baddeleyite-type hafnium dioxide, tantalum–nitrogen defect pair (Ta_Hf–Nᵢ), charge -3, spin 1/2, about C1 symmetry, nucleus: Hf with 7 O at 2.04 to 2.24 Å, 3.48 Å from the atom with the most spin
functional: HSE06
integrated spin magnetization in the atom's Voronoi volume: 0.006 electrons
d-projected spin magnetization within the atom's PAW sphere: 0.005 electrons

bare Ru(0001), one impact of a neutral 35 eV Ar atom, incident along the normal, aimed at a point 0.1 Å from the highest Ru atom, on a line that passes 0.10 Å from Ru at the top and 1.48 Å from Ru 2.0 Å below the top, slab at 0 K, at the moment of the greatest force on the projectile
functional: r²SCAN molecular dynamics
remark: one trajectory, not a mean
force acting on the projectile: 99.2 eV/Å
distance from the impinging particle to its closest ruthenium neighbor: 1.40 Å
depth of the incident particle beneath the highest host atom (negative when above): -1.29 Å
E_k(projectile): 1.35 eV

adsorbed Ta 3-mer on clean rutile-type TiO₂(110), most favorable adsorption geometry found, cluster unreacted with the surface
functional: r²SCAN+rVV10
remark: this method missed its lab check; rests on an intact structure that is metastable against reacting with the surface; depends on the slab's thickness
per-atom dissociation energy of the supported cluster into isolated adatoms: 0.74 eV
adatom detachment energy (one atom, final state an isolated adatom): 0.47 eV
excess energy per atom relative to the bulk metal: 2.06 eV
E_bind per atom, free-atom reference (positive = stable): 6.24 eV

amorphous In-Zn oxide (In:Zn = 1:5), Zn atom (neighbours O at 1.93, 1.94 and 2.02 Å; H at 1.71 Å; nearest metal Zn at 2.73 Å; 1.71 Å from the defect) at an O vacancy holding one H (charge +1; as H on metal; the missing O was bonded to 4 Zn; nearest metals Zn at 1.9 Å, Zn at 2.0 Å, Zn at 2.1 Å, Zn at 2.1 Å and Zn at 3.5 Å)
functional: r²SCAN ΔSCF
remark: not checked against measurements; a learned potential made the glass; without the cell's charged background, about 0.2 eV higher per unit of positive charge
Zn 2p core-level binding energy shift relative to the Zn average in the defect-free film: 0.21 eV

the reaction RhH(CO)4* → Rh(CO)4* + H* on Rh(111) precovered with 7.9 O per nm², 1.01 nm² cell
functional: RPBE//rev-vdW-DF2
remark: a ligand is bound by another atom than usual; the layer rearranges into a higher form than its reference, and a lower one may exist; an adsorbed state may be short-lived; it may split as it lands; the search may have missed a lower arrangement of the layer; the saddle is mainly another motion than the bond's breaking; the reactant is unbound in this method, so this means little
activation energy (E_a) relative to the adsorbed reactant state: 0.17 eV

Al4Sb3As (space group P-43m), Ru on Al's site, an ordered alloy, with the pure elements as reservoirs
functional: r²SCAN+rVV10 with HSE06 band edges
remark: not checked against measurements
defect formation enthalpy with the Fermi energy at midgap: 2.46 eV
defect charge state q (E_F at midgap): 0.00 e

aluminum nitride (AlN), boron–silicon defect pair (BAl–SiAl), charge -1, atom: N with 1 Si at 1.68 Å and 2 Al at 1.84 to 1.85 Å, 1.7 Å from the defect
functional: r²SCAN
net Bader charge on N in the ground state: -2.31 e
shift in the QTAIM atomic charge of N from its value in the defect-free crystal: 0.09 e

α-quartz GeO2 (space group P3121), F on O's site next to a vacancy of O, charge 0, spin 1/2, about C1 symmetry, nucleus: Ge with 3 O at 1.78 to 1.79 Å, with the most spin
functional: PBEsol on HSE06 geometries
remark: this charge is never the stable one; the isotropic part lacks core polarization
isotropic component of the germanium-73 hyperfine tensor: -503 MHz
⁷³Ge anisotropic hf coupling A_aniso (A∥ = A_iso + 2A_aniso): -9.83 MHz